polar o-phase HfO₂ (Pca2_1) doped with La on 6.25% of cation sites, with 1.56% of the O sites vacant for charge compensation and a further 3.12% vacant uncompensated, zero stress, one Hf₃₀La₂O₆₁ SQS supercell, coherent switching path through the t-phase; HSE06 on r2SCAN+rVV10 geometries (remark: not checked against measurements; an electronic state is unsure; the tetragonal structure is distorted); energy barrier for polarization reversal: 81.4 meV per formula unit
polar Pca2₁ phase of ZrO₂ with 6.25 cat.% La and compensating vacancies on 1.56% of O sites, film orientation (111), -3% biaxial strain, single quasi-random Zr₃₀La₂O₆₃ supercell, lowest unconstrained path located for switching 32 formula units; r2SCAN+rVV10 (remark: not checked against measurements); energy barrier for polarization reversal: 25.2 meV per formula unit
polar orthorhombic (Pca21) Hf0.5Zr0.5O2 with Er on 6.25% of the cation sites and compensating vacancies on 1.56% of the O sites, (001) film at 0% biaxial strain, one quasi-random Hf15Zr15Er2O63 cell, uniform polarization reversal through the tetragonal structure; DFT-LDA (remark: not checked against measurements); energy barrier for polarization reversal: 40.7 meV per formula unit; E_reversed − E_initial (dopants fixed in place): 13.1 meV per formula unit; spontaneous polarisation along c, taken as half the switched charge: 51.4 μC/cm²
wurtzite AlN with Sr on 12.5% of the cation sites and Hf on 12.5% of the cation sites, stress-free, one quasi-random Al36Sr6Hf6N48 cell, lowest unconstrained path found for polarization reversal in 48 formula units; r²SCAN (remark: not checked against measurements); energy barrier for polarization reversal: 41.2 meV per formula unit
wurtzite-structure AlN containing 12.5 at.% strontium and 12.5 at.% silicon relative to total cations, stress-free, one Al₃₆Sr₆Si₆N₄₈ SQS, homogeneous ferroelectric reversal along the path through the layered-hexagonal nonpolar reference; HSE06 on r2SCAN+rVV10 geometries (remark: not checked against measurements); energy barrier for polarization reversal: 344.5 meV per formula unit
Y,V-codoped polar orthorhombic HfO₂ (Pca2₁) with 6.25% Y and 6.25% V on the cation sites, zero stress, single Hf₂₈Y₂V₂O₆₄ SQS cell, homogeneous polarization switching with polar and spacer layers interchanged; HSE06 on r2SCAN+rVV10 geometries (remark: not checked against measurements; may be too low, as this method's own top may lie elsewhere; another path to the same state is lower); energy barrier for polarization reversal: 12.6 meV per formula unit
layer-ordered wurtzite AlN with Y on 8.33% of cation sites, filling one basal plane after the next adjacent one, unstressed, Al₄₄Y₄N₄₈ simulation cell, polarization switching of 48 f.u. along the lowest unconstrained path identified; r2SCAN+rVV10 (remark: not checked against measurements); energy barrier for polarization reversal: 82.8 meV per formula unit
wurtzite AlN with Mg on 8.33% of the cation sites and Ti on 8.33% of the cation sites, (0001) film at +2% biaxial strain, one quasi-random Al40Mg4Ti4N48 cell, uniform polarization reversal through the layered hexagonal structure; r²SCAN (remark: not checked against measurements); energy barrier for polarization reversal: 191.5 meV per formula unit; E_reversed − E_initial (dopants fixed in place): 5.4 meV per formula unit; spontaneous polarisation along c, taken as half the switched charge: 118.7 μC/cm²